Computed values

| formula | symmetry | functional | bulk modulus [GPa] | experiment |
|---|---|---|---|---|
| Fe4GaAl3 | P4/mmm | DFT (r2SCAN) | 141 | - |
| YCu2Ga2 | #139 | DFT (r2SCAN) | 103 | - |
| Sc3Bi2Te | #164 | DFT (r2SCAN) | 64 | - |
| V3GaC2 | P63/mmc | DFT (r2SCAN) | 216 | - |
| LiNb18Ga11 | C2 | DFT (r2SCAN) | 172 | - |
| SrTb2O4 | #62 | DFT (r2SCAN) | 117 | - |
| La4AuTe3 | Pm-3m | r²SCAN+rVV10 | 62 | - |
| chalcopyrite AgGaSe2 | - | DFT (r2SCAN) | 58 | bulk modulus 65 GPa (chalcopyrite) |
| Ti6Ga2C | #123 | DFT-PBEsol | 142 | - |
| BaSrCeBiO6 | #2 | DFT (r2SCAN) | 117 | - |
| Ni10SnGeO8(BO3)4 | #11 | r²SCAN+U | 186 | - |
| KNa2GdI6 | #5 | r²SCAN+rVV10 | 10 | - |
| Nd2AlGe6 | #12 | DFT (r2SCAN) | 79 | - |
| half-Heusler LaPtBi | - | DFT (r2SCAN) | 85 | - |
| CuZn2GaS4 | I-42m | DFT (r2SCAN) | 82 | - |
| AgCdInS3 | #20 | r²SCAN+rVV10 | 63 | - |